Calculations on ScCuAsCl [P-3m1] with r²SCAN (remark: without LO-TO splitting) yield a top zone-centre optical mode of 305 cm⁻¹.
Calculations on Mg(ClO2)2 [C2/c] with r2SCAN+rVV10 (remark: without LO-TO splitting) yield a top zone-centre optical mode of 948 cm⁻¹.
With HSE, we obtain for HgScO2F [Pmmm] (remark: without LO-TO splitting) a top zone-centre optical mode of 765 cm⁻¹.
Calculations on MgSb2O4 [P42/mbc] with r²SCAN (remark: without LO-TO splitting) yield a top zone-centre optical mode of 751 cm⁻¹.
With r2SCAN+rVV10, we obtain for Rb2CaCl4 [I4/mmm] (remark: without LO-TO splitting) a top zone-centre optical mode of 322 cm⁻¹.
With r²SCAN, we obtain for GeTaN3 [C2/m] (remark: without LO-TO splitting) a top zone-centre optical mode of 865 cm⁻¹.
Calculations on CaNbVO6 [P1] with GGA-PBEsol (remark: without LO-TO splitting) yield a top zone-centre optical mode of 883 cm⁻¹.
With r²SCAN, we obtain for LiMgH3 [R3] (remark: without LO-TO splitting) a top zone-centre optical mode of 1493 cm⁻¹.
Calculations on Li2TiN2 [P-3m1] with r²SCAN (remark: without LO-TO splitting) yield a top zone-centre optical mode of 699 cm⁻¹.
With r²SCAN, we obtain for Th3Si(P2O7)4 [P1] (remark: without LO-TO splitting) a top zone-centre optical mode of 1291 cm⁻¹.
Calculations on Ra2ScSbO6 [Fm-3m] with r²SCAN (remark: without LO-TO splitting) yield a top zone-centre optical mode of 701 cm⁻¹.
Calculations on NaCuThTeS2 [Cmcm] with r²SCAN (remark: without LO-TO splitting) yield a top zone-centre optical mode of 276 cm⁻¹.